DFT results

According to PBE+D3(BJ), an ultrathin sheet of monoclinic MoSeTe (P21/m) (2-layer) has a cleavage energy of 0.55 J m⁻².

According to r2SCAN+D3(BJ)-ATM, a sheet of WSSe (Pm) (4 layers) has a cleavage energy of 0.35 J m⁻².

According to PBE+D3(BJ), a sheet of Pd3P2S8 (P-3m1) (1 layer) has a cleavage energy of 0.43 J m⁻².

According to PBE+D3(BJ), an ultrathin sheet of monoclinic HZO (C2/m) (1L) has a cleavage energy of 0.34 J m⁻².

According to PBE+D3(BJ), an ultrathin sheet of rhombohedral Al2SeS (R3m) (2-layer) has a cleavage energy of 0.28 J m⁻².

According to PBE+D3(BJ), a sheet of tetradymite-type Sb2SeTe2 (R-3m) (2 layers) has a cleavage energy of 0.45 J m⁻².

At the r2SCAN+D3(BJ) level, an ultrathin sheet of monoclinic Hf3Zr2S9Se (Cm) (2-layer) shows a cleavage energy of 0.34 J m⁻².

According to PBE+D3(BJ), an ultrathin sheet of epsilon-gallium selenide (1L) has a cleavage energy of 0.30 J m⁻².

According to rev-vdW-DF2, a sheet of MnGeCl6 (R3) (2 layers) has a cleavage energy of 0.21 J m⁻².

At the PET-OMat-S+D3(BJ) (machine-learned potential) level, an ultrathin sheet of bulk Janus 3R-MoSSe (3-layer) shows a cleavage energy of 0.57 J m⁻².

At the PBE+D3(BJ) level, an ultrathin sheet of α-titanium trichloride (3-layer) shows a cleavage energy of 0.25 J m⁻².

At the r2SCAN+rVV10 level, an ultrathin sheet of orthorhombic PbSnS2 (Amm2) (5-layer) shows a cleavage energy of 0.72 J m⁻².

According to PBE+D3(BJ), a sheet of ZnTiO2Cl2 (Pmm2) (2 layers) has a cleavage energy of 0.25 J m⁻².

At the PBE+D3(BJ) level, a sheet of BiSbSeTe2 (R3m) (2 layers) shows a cleavage energy of 0.46 J m⁻².

According to PET-MAD-S 1.6+D3(BJ) (machine-learned potential), an ultrathin sheet of rhombohedral MgSbSe3 (R-3) (1L) has a cleavage energy of 0.34 J m⁻².

According to DFT (LDA), an ultrathin sheet of CdI2-type hafnium diselenide (3-layer) has a cleavage energy of 0.25 J m⁻².

At the rev-vdW-DF2 level, an ultrathin sheet of monoclinic Ge2SSe (P21/m) (1L) shows a cleavage energy of 0.50 J m⁻².

According to DFT (LDA), an ultrathin sheet of tetragonal indium phosphide (P4/nmm) (2-layer) (remark: doubtful: it includes the strain energy of another functional's geometry) has a cleavage energy of 0.67 J m⁻².

According to rev-vdW-DF2, an ultrathin sheet of hexagonal boron nitride (P-6m2) (2-layer) has a cleavage energy of 0.40 J m⁻².

At the WC level, an ultrathin sheet of hexagonal tantalum diselenide (P63/mmc) (3-layer) (remark: doubtful: it includes the strain energy of another functional's geometry) shows a cleavage energy of 0.06 J m⁻².

At the PET-MAD-S 1.6+D3(BJ) (machine-learned potential) level, a sheet of Sn3SSe5 (R3) (1 layer) shows a cleavage energy of 0.30 J m⁻².

At the PBE+D3(BJ) level, an ultrathin sheet of 2H-tantalum disulfide (P63/mmc) (4-layer) shows a cleavage energy of 0.59 J m⁻².

According to PET-OMat-S+D3(BJ) (machine-learned potential), an ultrathin sheet of monoclinic In5GaSe5S (Cm) (1L) has a cleavage energy of 0.30 J m⁻².

At the PBE+D3(BJ) level, an ultrathin sheet of monoclinic BiSb3Se2Te4 (Cm) (1L) shows a cleavage energy of 0.44 J m⁻².